DFT results

Pb2FeVO6 (space group P4/mmm)
functional: r2SCAN+U
formation energy from the elements: -1.74 eV/atom

K2Mo2Br5Cl3 (space group C2)
functional: rev-vdW-DF2
cell volume per atom: 28.4 Å³ per atom